1. BaSn2O3 in Cmcm, at 300 K: DFT-r2SCAN third-order force as a percentage of the second-order force for classical thermal displacements 21, percentage contribution of four-phonon processes to the scattering of heat-carrying phonons 19, percentage of κ$_{lat}$ carried by phonon coherences 15